[PBEsol] tetragonal PbCd4Se5 [I-4]: static dielectric constant = 11.4
[PBEsol] rhombohedral BaAl2ZrO6 [R-3]: static dielectric constant = 14.4
[PBEsol] trigonal GaAl5P6 [P31m], +1% axial strain along [11-20] at fixed cross-section: static dielectric constant = 11.0
[r²SCAN] trigonal Ca2OF2 [P-3m1]: static dielectric constant = 10.4
[r2SCAN+D3(BJ)-ATM] triclinic C5H6N2S5 [P-1] (remark: doubtful): static dielectric constant = 5.4
[PBEsol] rhombohedral Cu3VS3Te [R3m] (remark: doubtful): static dielectric constant = 9.3
[PBEsol] tetragonal Li3BiO4 [I-42m]: static dielectric constant = 7.9
[PBEsol] B6P [R-3m]: static dielectric constant = 7.9
[PBEsol] tetragonal Al2SSe2 [I41md]: static dielectric constant = 7.2
[PBEsol] 3C-silicon carbide [F-43m]: static dielectric constant = 10.4; vs measured: static permittivity 9.7 (3C, 300 K)
[r2SCAN+D4] triclinic C6H6Al2F2O4 [P-1]: static dielectric constant = 4.4
[PBEsol] orthorhombic Na2SiSe3 [Cmc21]: static dielectric constant = 7.5